pentatitanium trisilicide [P6_3/mcm, no. 193], solute Sb atoms, chemical potentials bounded by the elemental phases or spontaneous vacancy formation, competing compounds not considered by PBEsol on r2SCAN geometries (remark: the same calculation in r2SCAN missed its lab check; this route is in doubt) -> equilibrium E_a for Ti-vacancy-assisted diffusion from the ground-state site, Ti-rich 8.79 eV, equilibrium activation energy for diffusion by the Ti vacancy mechanism, relative to its most stable site (Si-rich limit) 4.49 eV
titanium nitride [Fm-3m, no. 225], solute La atoms, chemical potentials bounded by the elemental phases or spontaneous vacancy formation, competing compounds not considered by PBEsol on r2SCAN geometries (remark: the same calculation in r2SCAN missed its lab check) -> equilibrium E_a for Ti-vacancy-assisted diffusion from the ground-state site, Ti-rich 5.90 eV, equilibrium activation energy for diffusion by the Ti vacancy mechanism, relative to its most stable site (N-rich limit) 3.37 eV